Computed values

ZrNiP2 (Pnma) | r²SCAN | plasma frequency 2.93 eV | rms Fermi velocity 3.49 ×10⁵ m/s | resistivity times mean free path 20.8 ×10⁻¹⁶ Ω m² | lowest plasma frequency 2.70 eV | highest plasma frequency 3.32 eV | resistivity times mean free path along best axis 16.4 ×10⁻¹⁶ Ω m²
Sr2YScSe4 (P2/m) | HSE | calculated band gap 0.0 eV
CaMg3Si3O10 (P-1) | r²SCAN | calculated least direct gap 4.39 eV
C10H24BrN2NaO5 (C2) | r²SCAN+rVV10 shifted to the HSE06 gap | refractive index at 589 nm (at 13° from c) 1.61 | refractive index at 589 nm (at 28° from a) 1.63 | refractive index at 589 nm (along b) 1.64
CsMn(SeO4)2 (C2/m) | r²SCAN | mean spins with what they induce (Mn) 4 μB
AgCrBr4 (P2/m) | r²SCAN+U+rVV10 | nearest neighbours (Cr–Br) 2.52 Å | nearest neighbours (Ag–Br) 2.81 Å
Ba3Al (Cmcm) | r²SCAN (remark: metallic, and in good metals electrons carry most of the heat) | bulk over shear modulus 1.71 | longitudinal sound speed 2.38 km/s | transverse sound speed 1.36 km/s | mean sound speed 1.51 km/s | Debye temperature 121 K | minimum lattice thermal conductivity 0.21 W/(m K)
VTcSe4 (Cm) | r²SCAN+rVV10 | states at the Fermi level 0.35 per eV per atom